First-principles data

Q: What does r²SCAN+U give for Ca3Cr2Ti3O12 in No. 230?
A: The hole effective density of states (Nv) at room temperature is 4.4e+20 cm^-3, the energy separation to the next valence band of the same spin is 0.00 eV and the absolute energy difference between the majority- and minority-spin VBMs is 0.04 eV.